Simulation summary

* SrPbTi$_{2}$O$_{6}$ (P4/mmm, tetragonal), +2.4% biaxial (001) strain at constant perpendicular cell length: DFT (r2SCAN) energy relative to the unstrained cell 18.21 meV/atom, mean in-plane stress, positive in tension 9.444 GPa
* wurtzite CdS (P6$_{3}$mc, hexagonal), -2% [11$\bar{2}$0] uniaxial strain: PBE+D3(BJ) energy relative to the unstrained cell 1.441 meV/atom, uniaxial stress, positive in tension -0.917 GPa